{"formula": "CaPd₃Ge", "sg": "P4mm", "xc": "PET-OMat-S (machine-learned potential)", "lowest q = 0 optical phonon frequency ν_opt (minus sign if imaginary) [cm-1]": 85.75}
{"formula": "Ti₄Bi₂SbAs₅", "sg": "Pm", "xc": "HSE06", "formation enthalpy [eV per atom]": -0.5}
{"formula": "KHBr2", "sg": "R-3m", "case": "-3.6% uniaxial strain along [1-100]", "xc": "PET-OMat-S (machine-learned potential)", "remark": "without LO-TO splitting", "maximum zone-center phonon frequency (no LO-TO splitting) [cm-1]": 890}
{"formula": "Zr2CoSi2", "sg": "C2/m", "case": "-3% uniaxial strain along [100], other dimensions held", "xc": "PET-OMat-S (machine-learned potential)", "remark": "without LO-TO splitting", "maximum zone-center phonon frequency (no LO-TO splitting) [cm-1]": 426}
{"formula": "CdGe2I6", "sg": "C2/m", "xc": "rVV10", "harmonic average of the effective mass of holes over crystal directions [mₑ]": 1.069, "arithmetic mean of the Voigt and Reuss shear moduli [GPa]": 9.23, "aggregate Young's modulus Y (VRH) [GPa]": 23.93, "VRH Poisson's ratio": 0.296}
{"formula": "delta-tungsten monocarbide", "case": "shear strain of +2.25% between the [0001] and [112̄0] directions", "xc": "vdW-DF3-opt2", "average DOS within approximately ±0.2 eV of the Fermi level [states/eV per atom]": 0.150, "Fermi velocity averaged over the Fermi surface [10⁵ m/s]": 5.295, "E_strained − E_unstrained [meV/atom]": 5.110, "shear stress τ [GPa]": 6.949}
{"formula": "Au₂CaSnS₃Te", "sg": "Cm", "xc": "r²SCAN+SOC", "effective mass of electrons [mₑ]": 0.35}
{"formula": "Ba₃Mg₂Cu₂As₄", "sg": "P3̄m1", "xc": "LDA+SOC", "lowest q = 0 optical phonon frequency ν_opt (minus sign if imaginary) [cm-1]": 48.58}
{"formula": "FeRu2In", "sg": "R-3m", "xc": "PBEsol+SOC", "average DOS within approximately ±0.4 eV of the Fermi level [states/eV per atom]": 0.898, "maximum local spin moment [μB]": 2.859, "maximum magnitude of the site-projected orbital moment [μB]": 0.080}
{"formula": "B33 HfNi", "sg": "Cmcm", "xc": "PBEsol", "bulk resistivity at room temperature [micro-ohm cm]": 27}
{"formula": "B₃PAsSb", "sg": "P3m1", "xc": "r²SCAN+SOC", "calculated Eg (direct) [eV]": 1.558}
{"formula": "Ta₂ZrGe₆", "sg": "C222", "xc": "HSE06", "mean atomic volume [A^3/atom]": 17}